First-principles data

Compound  System  Method  Remark  C_Q(¹⁷O) [MHz]
amorphous InGaZnO4 of low density (5.24 g/cm³)  O atom (bonded to 2 In and 1 Zn; to 3 In and 1 Zn without the defect; 2.47 Å from the defect) at an O vacancy holding two H (charge +2; as one H on metal and a hydroxyl; the missing O was bonded to 2 In and 2 Zn; nearest metals In at 2.0 Å, In at 2.2 Å, Zn at 2.2 Å, Zn at 2.3 Å and Ga at 3.4 Å)  HSE06 on r2SCAN geometries  such values missed their lab check; a learned potential made the glass  2.75